DFT results

| Compound | Functional | Absolute value of the barrier strain [%] |
|---|---|---|
| In2PAs/GaInAs2 (cation first, ε = +0% in GaInAs2) | DFT (PBEsol) | 1.82 |